DFT results

B3LYP-D4/C-PCM with 12 explicit outer waters run on aqueous [SbBr(OH)2(H2O)], seesaw, singlet finished: average Sb–Br bond length = 2.898 Å, mean Sb–OH bond distance = 2.019 Å, mean Sb–O(aqua) distance = 2.259 Å, total number of HBs donated to the outer solvating waters = 4, number of H-bonds accepted by the solute from the outer waters = 5